{"compound": "Ir2 Zn1 Zr1", "space_group": "P4/mmm", "system": "-0.75% biaxial strain in the (110) plane", "method": "WC", "density of states N(E) averaged over approximately EF ± 0.2 eV [states/eV per atom]": 0.222, "Fermi-surface average of vF [10⁵ m/s]": 5.628}
{"compound": "Cu1 Ga7", "space_group": "Fm-3m", "system": "on the lattice of AgGa7", "method": "HSE12", "density of states N(E) averaged over approximately EF ± 0.2 eV [states/eV per atom]": 0.265}